First-principles data

Crystal & Functional & Remark & Bond dissociation enthalpy at 298 K [kJ/mol] \\
\hline
the gas-phase reaction GaH2Br → GaH2 + Br & r2SCAN-D4//PBE0-D3(BJ) & not checked against measurements & 385.9 \\